First-principles data

quartz (silica) (#154), lithium in an interstitial position, charge state 0, total spin 1/2, approximate point group C1 | HSE06 (remark: this charge is never the stable one; its structure isn't quite that of the measured centre) | net spin on all the Li atoms: 0.01 electrons | net spin on all the O atoms: 0.44 electrons | net spin on all the Si atoms: 0.55 electrons
an O vacancy in amorphous InGaZnO4 of low density (5.24 g/cm³), mean over sites | HISS (remark: a learned potential made the glass; leaves out levels buried in the valence band, so may be too shallow) | filled Kohn-Sham defect level relative to the conduction band minimum (charge 0): -2.25 eV